Calculated properties

With PBEsol, we obtain for BiSrBaSb₅ in P4/mmm, No. 123 (remark: doubtful: the cell and its end members may not have kept one structure) a ΔE_mix vs. P4/mmm BaSrBi₆ and P4/mmm BaSrSb₆ of 0.345 meV/atom.